Calculated properties

HfO2 (P42/nmc), Sc on Hf's site by r²SCAN with HSE06 band edges (remark: less sure for a partly filled d or f shell; the host's gap may be too narrow; this method missed its lab check) → (-/+) transition level above the valence band 1.40 eV, (-/+) transition level below the conduction band 4.97 eV
diamond cubic silicon (Fd3̄m, no. 227), substitutional Au next to substitutional Se, lowest formation energy configuration for each q by DFT-r2SCAN (remark: one charge would lose its carrier to a band) → (-/0) acceptor level above the valence band 0.77 eV, dε(0/-1)/dP, referenced to the VBM -3 meV/GPa, linear pressure coefficient of E_CBM − ε(0/-1) -15 meV/GPa